Task: estimate the HISS result for trigonal MoW3S2Se6 in No. 156 ((0001) biaxial strain, ε = -0.75%).
Answer: calculated E_g (direct) 1.187 eV

Experiment gives KHO (P21/m) a cohesive energy of 980.82 kJ/mol (enthalpy of atomisation at 298.15 K).
Q: What does AFQMC give for monoclinic KHO in No. 4?
A: The cohesive energy is 3.455 eV per atom.

Q: What does DFT-HSE06 give for tetragonal NbHfTi2C4 in No. 99 (using the Ti2TaNbC4 cell parameters)?
A: The average DOS within approximately ±0.2 eV of the Fermi level is 0.167 states/eV per atom.

Task: estimate the DFT-HSE06 result for ZnY3N in Pmmm (on the lattice of MgY3N).
Answer: average DOS within approximately ±0.2 eV of the Fermi level 0.495 states/eV per atom

Task: estimate the DFT-PBEsol result for rhombohedral SnAl2SrO6 in No. 148.
Answer: bulk elastic modulus 115 GPa

Task: estimate the DFT-PBEsol result for CsPSSe2 in Immm (+1.6% uniaxial strain along [100], other dimensions held).
Answer: strain energy per atom 0.662 meV per atom and tension-positive uniaxial stress 0.404 GPa

As measured, SiC (3C, F-43m) at ambient pressure has a smallest direct gap of 6.0 eV (298 K).
Q: What does GFN1-xTB (tight binding) give for 8H-SiC (2 GPa)?
A: The calculated E_g (direct) is 2.844 eV.

Q: What does optB88-vdW give for tetragonal ZnCuTi4 in No. 123 (remark: doubtful: it includes the strain energy of another functional's geometry)?
A: The ΔE_f is -0.14 eV per atom.

As measured, In2Te3 (F-43m) has a smallest direct gap of 1.14 eV (298 K).
Task: estimate the mTASK result for monoclinic In2Te3 in No. 11.
Answer: calculated E_g (direct) 0.930 eV

Q: What does PBEsol+DMFT give for tetragonal Rh2MoMg in No. 123?
A: The maximum dynamically screened moment of a d shell in the paramagnetic state is 0.093 μB, the instantaneous d-shell moment (maximum over sites) is 1.786 μB and the ratio of the quasiparticle effective mass to the band mass is 1.130.

Q: What does r2SCAN+rVV10 give for tetragonal Sc2Sr3O6 in No. 139 ((001) biaxial strain, ε = -2.4%)?
A: The strain energy per atom is 13.87 meV per atom and the avg. in-plane stress (+ = tension) is -6.394 GPa.

Q: What does DFT-PBEsol give for hexagonal HfScN2 in No. 194?
A: The room-temperature resistivity is 15.8 μΩ cm.